Calculated properties

| Compound | Symmetry | Functional | Energy of formation [eV per atom] |
|---|---|---|---|
| Lu4Ru4Ir3As6 | I4/mmm | GGA-PBE | -0.76 |